Simulation summary

crystal; case; method; remark; segregation energy from the same defect in bulk MoSi2 (negative if bound) [eV]
diffusion of the Mo vacancy along the coincidence interface of tetragonal MoSi2(110) with N-terminated TiN(111); matched at 4:9 surface cells, rotated by 0.1°, TiN strained by 0.9% and 0.6%; GGA-PBEsol; "the same calculation in r2SCAN missed its lab check; an idealized interface; not relaxed in its magnetic state"; -2.48